Computed values

Compound & Symmetry & Case & Functional & Remark & Result \\
\hline
AlH(CH$_{3}$)$_{2}$(ads) → Al(CH$_{3}$)$_{2}$(ads) + H(ads) on Al-terminated Al$_{3}$Ti(110), N(CH$_{3}$)$_{2}$-precovered at 3.6 nm⁻² & - & supercell area of 1.4 nm² & harmonic transition-state theory on optB88-vdW//rev-vdW-DF2 & the same calculation in rev-vdW-DF2 missed its lab check on clean surfaces' barriers; the layer rearranges into a higher form than its reference, and a lower one may exist; an adsorbed state may be short-lived; only an estimate, as no saddle converged & log10 of the backward rate constant in s⁻¹ (300 °C, per site at unit coverages) 11.8 \\
monoclinic HfO$_{2}$($\bar{1}$11) hydroxylated to 2.3 bridged and 2.3 terminal OH groups/nm² & - & O atom (in C8H18HfO2; bonded to C and Hf) of the adsorbed product of the step O-H* + O-Hf(OtBu)3* → (O)2Hf(OtBu)2* + tBuOH (earlier: Hf(OtBu)4 binds at O-H and loses OtBu as tBuOH), surface coverage 0.76 nm⁻² & r2SCAN ΔSCF on r2SCAN+rVV10 geometries & its lab check passed, but had no case like this; the product may have lower forms & core-level O 1s binding energy (from the vacuum level of the adsorbate-free surface, calibrated to one measured line) 536.05 eV; core-level O 1s binding-energy shift (relative to the substrate's own line) 0.85 eV; initial-state part of the O 1s shift (relative to the substrate's own line) 0.15 eV; final-state (screening) part of the O 1s shift (relative to the substrate's own line) 0.70 eV \\
an As dangling bond (backed by three Ga) with added F near the interface of HfO2 on GaAs(110) & - & 0.9 Å into the GaAs from interface 1, the upper (110) face of GaAs against HfO2 & HSE06 & one site in one model; one charge is only metastable; a lower structure may be missing; the passivant doesn't stay bonded at the defect; the defect moves or rebonds away from this site; this method missed its lab check & transition level above valence band of GaAs (-1/-2) -0.21 eV \\
monoclinic (P21/c) Hf0.5Zr0.5O2 with Ge on 6.25% of the cation sites and Ce on 6.25% of the cation sites & - & stress-free, one quasi-random Hf14Zr14Ge2Ce2O64 cell & HSE06 & - & mean static permittivity (at fixed strain) 19.2; lowest principal static permittivity (at fixed strain) 16.5; middle principal static permittivity (at fixed strain) 19.3; highest principal static permittivity (at fixed strain) 21.8 \\
amorphous phase of Zn$_{2}$SiO$_{4}$ & - & reaction Si-O + H2 → Si-H + H-O of one molecule with one Si-O bond, reaction at Si in 4-fold O coordination, cleaving a representative 1.61 Å bond to O that is linked to 1 Si and 2 Zn at 118° and 148° to the cleaved bond & rev-vdW-DF2 on r2SCAN+rVV10 geometries & not checked against measurements; a learned potential made the glass; the search is unsure in glasses with a metal & energy of the molecule beside the bond before it reacts (relative to the free gas and the empty glass) -0.05 eV \\
AlSb & F-43m & interstitial Zn at the Sb core of the 30° Shockley partial, Burgers vector 1/6⟨112⟩, line along ⟨110⟩, glide plane (111), core structure: glide set, with its core atoms paired along the line, one defect per 17.5 Å of line & dielectric-dependent r2SCAN hybrid on r2SCAN geometries & the same calculation in r2SCAN missed its lab check in Si & binding energy to the dislocation (positive if they attract, charge 0) 1.54 eV \\
amorphous Ga-Zn mixed oxide with a molar Ga-to-Zn ratio of 2:1 & - & mean spectrum of 8 random O atoms, quenched, defect-free, sample ID 5, 1 eV broadening applied, energy calibrant: measured ZnO peak & r2SCAN with half a core hole & such values missed their lab check; a learned potential made the glass & onset of the O K-edge absorption (where the cross-section reaches 0.25 Mb) 532.77 eV; centroid of the O K-edge absorption (over 528 to 548 eV) 539.15 eV; peak energy of the O K-edge absorption (the only peak) 537.7 eV \\
interstitial C at the coincidence interface of Al-terminated θ-CuAl2(001) with TiN(001) & - & area per solute 0.72 nm², supercell with 1:4 surface cells, rotation angle 0°, in-plane strains in TiN of 0.3% and 0.3% & RPBE & the same calculation in r2SCAN missed its lab check; an idealized interface, with no sites tried inside the TiN & Rice-Wang change in the work of separation per solute atom (negative if embrittling) (solute on the CuAl2 fracture surface) 0.05 eV \\
ZrHfO$_{4}$ & Pc & Cr replacing Hf (CrHf), polar orthorhombic phase, Hf and Zr in alternate (001) planes, charge -1, spin 3/2, about C1 symmetry, nucleus: O with 1 Cr at 2.10 Å, 2 Zr at 2.13 to 2.30 Å and 1 Hf at 2.24 Å, 2.1 Å from the atom with the most spin & HSE06 & - & isotropic ¹⁷O hyperfine coupling a 2.51 MHz; axial ¹⁷O hyperfine coupling b (A∥ = a + 2b) 0.94 MHz; net spin on the atom (in its Voronoi cell) 0.006 electrons; net s spin on the atom (in its PAW sphere) -0.001 electrons; net p spin on the atom (in its PAW sphere) -0.010 electrons \\
amorphous In-Ga mixed oxide with a molar In-to-Ga ratio of 1:5 & - & Ga atom (bonded to 4 O; 2.89 Å from the defect) at an O vacancy with one H 4.1 Å away (charge +1; as H on metal; the missing O was bonded to 3 Ga; the metals nearest to the vacant site are Ga at 2.2 Å, Ga at 2.6 Å, Ga at 2.9 Å, Ga at 3.1 Å and Ga at 3.1 Å) & LAK on r2SCAN geometries & such values missed their lab check; a learned potential made the glass & quadrupole coupling C_Q of ⁷¹Ga 14.7 MHz \\
amorphous Ga-Zn mixed oxide with a molar Ga-to-Zn ratio of 1:1 & - & O atom (bonded to 1 Ga and 3 Zn; 3.27 Å from the defect) at an O vacancy (charge +2; the missing O was bonded to 2 Ga and 1 Zn; nearest metals Zn at 2.0 Å, Ga at 2.2 Å, Ga at 2.9 Å, Zn at 3.3 Å and Ga at 3.5 Å) & LAK on r2SCAN geometries & such values missed their lab check; a learned potential made the glass & quadrupole coupling C_Q of ¹⁷O -2.88 MHz \\
a-InGaZnO$_{4}$ model prepared by cooling at 270 K/ps & - & metal with the most spin at an O vacancy holding one H (charge 0; with one electron trapped on metals) & HSE06 on r2SCAN geometries & not checked against measurements; a learned potential made the glass; this method's Ga and In couplings were 30 to 70% too small in two measured radicals; the isotropic part lacks core polarization; such forms are almost never the stable ones; some sites may ionize in a larger cell; some sites aren't minima in HSE06; some sites have a separate and much higher structure than the next lower charge's & isotropic ¹¹⁵In hyperfine coupling (mean over 15 sites where that is In) 5640 MHz; isotropic ¹¹⁵In hyperfine coupling (lowest of 15 sites where that is In) 3045 MHz; isotropic ¹¹⁵In hyperfine coupling (highest of 15 sites where that is In) 7475 MHz; scatter (1σ) of the isotropic ¹¹⁵In hyperfine coupling (over 15 sites where that is In) 1486 MHz; isotropic ¹¹⁵In hyperfine coupling (mean over the 5 sites where it's bonded to 3 O) 5633 MHz; isotropic ¹¹⁵In hyperfine coupling (mean over the 6 sites where it's bonded to 4 O) 6380 MHz \\
reaction AlH(dmap)* → Al(dmap)* + H* on Al/Cu-terminated θ-CuAl2(101) & - & dmap: 1-dimethylamino-2-propoxide & rev-vdW-DF2 & this method missed its lab check & activation barrier from the adsorbed reactant 0.40 eV \\
carbon-depositing step CHC(C)CHCHC* → CHCCHCHC* + C* on aluminum-terminated Ni$_{2}$Al$_{3}$(10$\bar{1}$1) & - & - & rev-vdW-DF2 & this method missed its lab check & activation barrier from the adsorbed reactant 1.04 eV \\
gaseous Ge(NH2)(dmamp) & - & name: amido(1-dimethylamino-2-methyl-2-propoxo)germanium & binary-encounter-Bethe (BEB) theory on G0W0 levels//ωB97X-D3(BJ) & not checked against measurements & electron energy at the peak of the ionization cross section 73 eV \\
NH* on Al/Cu-terminated η2-CuAl(001) (b < c < a) & - & supercell area of 1.23 nm² & optB88-vdW//rev-vdW-DF2 & not checked against measurements; the surface itself rearranges; lies above a mixture of thinner and denser layers in rev-vdW-DF2 & mean formation energy per adsorbate (2.4 per nm², against NH3(g) and H2(g)) -0.58 eV; mean formation energy per adsorbate (4.1 per nm², against NH3(g) and H2(g)) -0.70 eV; mean formation energy per adsorbate (6.5 per nm², against NH3(g) and H2(g)) -0.80 eV \\